First-principles data

DFT-r2SCAN gives orthorhombic Co2SnSe4 [Pmn21] a crystallographic density Dx of 5.23 g/cm3, a decomposition energy ΔEd (compound minus competing phases) of 36 meV atom⁻¹ and an atomization energy per atom of 3.60 eV atom⁻¹.

DFT-r2SCAN gives orthorhombic Cs2AgP [Cmcm] a crystallographic density Dx of 4.79 g/cm3 and an atomization energy per atom of 2.32 eV atom⁻¹.

r²SCAN+rVV10 predicts that Sr2Mn4SbP3 [P4mm] has a crystallographic density Dx of 4.83 g/cm3 and an atomization energy per atom of 4.01 eV atom⁻¹.

DFT-PBEsol gives triclinic KLiMn2O5 [P1] a crystallographic density Dx of 3.80 g/cm3.

r²SCAN+U predicts that rhombohedral K4Fe3F12 [R-3m] has a crystallographic density Dx of 3.44 g/cm3 and a decomposition energy ΔEd (compound minus competing phases) of -5 meV atom⁻¹.

r²SCAN+U predicts that cubic CsCoI3 [Pm-3m] has a crystallographic density Dx of 5.07 g/cm3 and a decomposition energy ΔEd (compound minus competing phases) of 100 meV atom⁻¹.

r²SCAN+U gives monoclinic LiZn2V3O8 [C2/m] a crystallographic density Dx of 4.86 g/cm3 and a decomposition energy ΔEd (compound minus competing phases) of 14 meV atom⁻¹.

r²SCAN0 gives monoclinic K3Sm(PO4)2 [P21/m] a crystallographic density Dx of 3.89 g/cm3 and a decomposition energy ΔEd (compound minus competing phases) of -50 meV atom⁻¹.

DFT-r2SCAN gives Mn2CrTiS6 [C2] a crystallographic density Dx of 3.63 g/cm3, a decomposition energy ΔEd (compound minus competing phases) of 37 meV atom⁻¹ and an atomization energy per atom of 4.38 eV atom⁻¹.

r²SCAN+rVV10 gives monoclinic potassium zirconate [C2/m] a crystallographic density Dx of 3.95 g/cm3, a decomposition energy ΔEd (compound minus competing phases) of 6 meV atom⁻¹ and an atomization energy per atom of 5.47 eV atom⁻¹. In the lab, K2ZrO3 (Pnma) shows a density of 3.3 g/cm³ (single crystal, X-ray density, X-ray diffraction).

DFT-r2SCAN predicts that trigonal yttrium oxysulphide has a crystallographic density Dx of 4.89 g/cm3, a decomposition energy ΔEd (compound minus competing phases) of -105 meV atom⁻¹ and an atomization energy per atom of 6.89 eV atom⁻¹. Experiment gives it a density of 4.86 g/cm³ (trigonal, 293 K).

r²SCAN+rVV10 predicts that rhombohedral TlLuSe2 [R-3m] has a crystallographic density Dx of 8.06 g/cm3 and a decomposition energy ΔEd (compound minus competing phases) of 16 meV atom⁻¹.